First-principles data

compound  system  theory  remark  E_seg relative to a substitutional site in bulk MoSi₂ (negative if bound) [eV]
C11b MoSi₂ with Cu substituted on Mo sites at the (103)[010] symmetric tilt grain boundary  substituting on the most compressed Mo site, one solute atom per 0.99 nm²  r2SCAN meta-GGA  not checked against measurements  0.33